Computed values

Crystal & Space group & System & Method & Remark & Surface energy per unit area [J/m²] & expt. \\
\hline
alpha-PbO2-type germanium(IV) oxide(001) surface & Pbcn & 9.7 Å thick film & r2SCAN+D3(BJ) & doubtful: it includes the strain energy of another functional's geometry & 1.61 & - \\
NiAuSn₈(010) surface & C222 & 11.6 Å thick film & PBE & - & 0.31 & - \\
CuBiOTe(100) surface & P4/nmm & 8.0 Å thick film & PBE+D3(BJ) & doubtful: it includes the strain energy of another functional's geometry & 0.68 & - \\
BaHfN₂(112̄0) surface & R3m & 5.5 Å thick film & PBEsol & - & 0.98 & - \\
ordered Mg₀.₅Zn₀.₅Te(112̄0) surface & R3m & 6.6 Å thick film & r²SCAN & - & 0.36 & - \\
NiNbO₄(001) surface & P2/c & 7.5 Å thick film & optB88-vdW & doubtful: it includes the strain energy of another functional's geometry & 1.39 & - \\
RuB2-type osmium diboride(100) surface & - & 8.7 Å thick film & PET-OMAD-S (machine-learned potential) & - & 2.72 & - \\
delafossite LaCuO₂(112̄0) surface & - & 7.7 Å thick film & MACE-MPA-0 (machine-learned potential) & - & 0.76 & - \\
zinc-blende ZnSe(110) surface & - & 10.1 Å thick film & PBE & - & 0.32 & surface energy 0.6 J/m² ((110) face, fracture energy, fracture experiments) \\
B4 magnesium monoxide(112̄0) surface & - & 5.0 Å thick film & r2SCAN+D4 & - & 1.64 & MgO (Fm-3m): surface energy 1.2 J/m² (single crystal, solid-vapour) \\
HfTiTaN₃(112̄0) surface & P3m1 & 7.7 Å thick film & r²SCAN & doubtful: it includes the strain energy of another functional's geometry & 2.65 & - \\
ordered GaP₀.₅As₀.₅(112̄0) surface & P3m1 & 7.8 Å thick film & SevenNet-l3i5 (machine-learned potential) & - & 0.56 & - \\